Simulation summary

When Cu2Zn2MnSnO6 (space group Pm) (start: HSE06) is calculated with spin-polarised G0W0@HSE06, the HSE06+G0W0 offset of the lowest empty d level above the conduction band minimum is 4.22 eV. We ran spin-polarised G0W0@HSE06 on In3MoO6 (space group P1) and found that its HSE06+G0W0 offset of the lowest empty d level above the conduction band minimum is 2.90 eV. When NiTeO4 (space group P21/c) (start: HSE06) is calculated with spin-polarised G0W0@HSE06, the HSE06+G0W0 offset of the lowest empty d level above the conduction band minimum is 2.78 eV. We ran spin-polarised G0W0@HSE06 on Cd3Ni2SnO7 (space group R-3m) (start: HSE06) and found that its HSE06+G0W0 offset of the lowest empty d level above the conduction band minimum is 2.46 eV. When VAs2O6 (space group P-31m) (start: HSE06) is calculated with spin-polarised G0W0@HSE06, the HSE06+G0W0 offset of the lowest empty d level above the conduction band minimum is 3.16 eV. We ran spin-polarised G0W0@HSE06 on CuAl2O4 (copper aluminum oxide) (space group I41/amd) and found that its HSE06+G0W0 offset of the lowest empty d level above the conduction band minimum is 0.00 eV. When Fe3O4 (iron oxide) (space group Imma) (start: HSE06) is calculated with spin-polarised G0W0@HSE06, the HSE06+G0W0 offset of the lowest empty d level above the conduction band minimum is 0.00 eV. When MgFeVO4 (space group Imma) (start: HSE06) is calculated with spin-polarised G0W0@HSE06, the HSE06+G0W0 offset of the lowest empty d level above the conduction band minimum is 0.00 eV.